MgPb₄Se₄S (I4, No. 79) was studied in PET-MAD-S 1.6 (machine-learned potential), where its elastic tensor component C44 equals 13.48 GPa, its maximum zone-centre vibrational frequency of the computational cell equals 231.3 cm⁻¹, its energy of mixing ΔE_mix (reference states: Pb₄MgS₅ and Pb₄MgSe₅, both in space group I4) equals -1.925 meV/atom, its ν_VRH equals 0.287, its longitudinal wave velocity of the polycrystalline aggregate equals 3.287 km s⁻¹ and its speed of sound (shear waves, polycrystal) equals 1.796 km s⁻¹.
InPd₃ (P6₃/mmc, No. 194) was studied in DFT-r2SCAN, where its N(E) within ~0.2 eV of EF equals 0.677 states/eV per atom.
A neutral missing arsenic atom (site 5 of 5) in Ga₅In₂P₂As₅ (Imm2, No. 44) (supercell size: 28 atoms, reference: pure elements) was studied in DFT-r2SCAN, where its formation energy equals 3.21 eV.
Within DFT-PBEsol, Cd substituting for Ag in SrPd4Ag (F-43m) (25% Cd) is found to have a N(E) within ~0.4 eV of EF of 0.617 states/eV per atom.
Within DFT-HSE06, Ni₂SrSb₂ (100) (P4/nmm, No. 129) (slab thickness = 4.5 Å) is found to have a vacuum work function of 3.88 eV.
Within BEEF-vdW, the (100) surface of ThCuPO (P4/nmm) (7.7 Å film) is found to have an ionisation energy of 3.52 eV.
Within DFT-r2SCAN, Al₂Ga₈N₄As₅P (Pm, No. 6) is found to have a N(E) within ~0.4 eV of EF of 0.082 states/eV per atom and an energy of mixing ΔE_mix (reference states: Ga₄AlN₂P₃ and Ga₄AlN₂As₃, both in space group R3m) of 3.661 meV/atom.
A (001) film of Ti2Co7 (about 12 Å thick, with Cu for the outermost Co) was studied in DFT-r2SCAN (remark: doubtful), where its N(E) within ~0.2 eV of EF equals 0.877 states/eV per atom, its spin polarization near EF equals -31.37 % and its maximum atom-resolved spin moment equals 1.686 μB.
Within rVV10, sulfur on the selenium site (site 3 of 4) in AsSe₂ (C2/m, No. 12) (on 1 of 24 sublattice sites) is found to have a ΔE_sub of -0.12 eV.
Within HSEsol, CoFe₂ (P6̄m2, No. 187) (remark: doubtful: a missing or small moment may come from starting with too little spin, or none) is found to have a N(E) within ~0.2 eV of EF of 0.934 states/eV per atom.
Within DFT-PBEsol, rhodium on the cobalt site in CoRuHfSc (F4̄3m, No. 216) (on 1 of 8 sublattice sites) is found to have a N(E) within ~0.4 eV of EF of 0.456 states/eV per atom, a spin polarization near EF of 8.38 %, a total spin moment ms of the cell of 1.046 μB and a maximum atom-resolved spin moment of 0.234 μB.
Hf₂AsP (R3̄m, No. 166) was studied in DFT-HSE06 (remark: doubtful: it includes the strain energy of another functional's geometry), where its enthalpy of formation equals -1.24 eV per atom.
Within DFT-PBEsol, the (101) surface of LaPd4Sn2 (I4/mcm) (14.6 Å film) is found to have a N(E) within ~0.2 eV of EF of 0.519 states/eV per atom.
Zn₂Rh₄Sr₃ (110) (C2/m, No. 12) (slab thickness = 8.0 Å) was studied in DFT-PBEsol, where its vacuum work function equals 3.06 eV.
Ga₄CuPt₂Ba (101̄0) (R3̄m, No. 166) (slab thickness = 4.9 Å) was studied in DFT-r2SCAN, where its vacuum work function equals 3.83 eV.
Within HSE06+D3(BJ), a neutral missing sulfur atom (site 2 of 3) in Mo₃S₃Se₂Te (P3m1, No. 156) (36 atoms per supercell) (remark: doubtful: the moment doesn't fit the electron count, so bands are partly filled on this k-mesh) is found to have a computed HOMO-LUMO energy gap ΔEHL of 0.000 eV, a total spin moment ms of the cell of 1 μB and a maximum atom-resolved spin moment of 0.388 μB.
Within AM05, zirconium on the niobium site (site 4 of 4) in Nb₄MgO₁₀ (P1, No. 1) (on 1 of 8 sublattice sites) is found to have a ΔE_sub of -2.16 eV.
Mn2Cl2BrI (Cm) was studied in DFT-r2SCAN, where its maximum atom-resolved spin moment equals 4.524 μB.
Within MACE-MPA-0 (machine-learned potential), the (100) surface of BaCoSi (P4/nmm) (7.8 Å film) is found to have a specific surface energy of 0.72 J/m².
A neutral aluminum-on-copper antisite defect (next to 3 Ag, 6 Al, 2 Cu and 3 Ni) in Al₂Cu₄AgNi (R3m, No. 160) (32 atoms per supercell) was studied in DFT-HSE06, where its N(E) within ~0.4 eV of EF equals 0.239 states/eV per atom.
Within DFT-PBEsol, a neutral missing germanium atom (site 3 of 4) in SiGe (R3, No. 146) (48-atom cell, Si-rich growth conditions) is found to have a formation energy of 2.48 eV.
Within PBEsol+SOC, a (0001) film of PdRh (film thickness ca. 9 Å, {0001} surface in the underlying hexagonal setting) is found to have a computed energy band gap of 0.00 eV.
Within r2SCAN+SOC, L21 AlPd₂Sc (110) (slab thickness = 4.5 Å) (remark: doubtful: it includes the strain energy of another functional's geometry) is found to have a specific surface energy of 1.30 J/m².
Within BLYP, a neutral missing palladium atom in PdNa₂O₃ (C2/m, No. 12) (36 atoms per supercell) is found to have a total spin moment ms of the cell of 4 μB and a maximum atom-resolved spin moment of 0.499 μB.